First-principles data

crystal & space group & system & method & remark & result \\
\hline
beta-AuSe & C2/m & - & optB88-vdW & - & lowest zone-center optical phonon frequency (negative if imaginary) 54.28 cm-1 \\
Bi2Sb2S3Te3 & R-3m & +2.25% shear strain between [1-100] and [0001] & PET-MAD-S 1.6+D3(BJ) (machine-learned potential) & - & energy relative to the unstrained structure 0.953 meV/atom; shear stress τ 0.452 GPa \\
orthorhombic Zr$_{3}$PdPt$_{2}$Zn$_{3}$In$_{3}$ & Imm2, No. 44 & at 5 gigapascals & DFT (PBEsol) & - & lowest zone-center optical phonon frequency (negative if imaginary) 36.14 cm-1 \\
trigonal Pb$_{4}$HgZnTe$_{6}$ & P3m1, No. 156 & - & DFT (PBEsol) & - & enthalpy of formation -0.2 eV atom⁻¹ \\
orthorhombic PtGe$_{2}$ & Pnnm, No. 58 & - & hybrid DFT (HSE06) & - & enthalpy of formation -0.4 eV atom⁻¹ \\
orthorhombic RuIrGe$_{2}$ & Pmc2$_{1}$, No. 26 & - & DFT-LDA & - & DOS within ~0.2 eV of E$_{F}$ 0.415 states/eV per atom \\
rhombohedral Cd$_{4}$HgTe$_{5}$ & R3m, No. 160 & shear strain of +1.5% between the [11$\bar{2}$0] and [0001] directions & PET-MAD-S 1.6 (machine-learned potential) & - & lowest zone-center optical phonon frequency (negative if imaginary) 14.92 cm-1 \\
hexagonal InFeO3 & P63/mmc & at 9 GPa & hybrid DFT (HSE06) & not the ground state & lowest zone-center optical phonon frequency (negative if imaginary) 81.83 cm-1 \\